{"formula": "orthorhombic TiSi", "sg": "Pnma, orthorhombic", "case": "suspended (001)-oriented film, 1.75 nm in thickness,, 28 atomic layers thick, both Si/Ti surface layers 1.13 Å above the subsurface Si/Ti layer as cut", "xc": "RPBE on rescaled r2SCAN geometries", "density of states at the Fermi level [states/(eV atom)]": 0.528}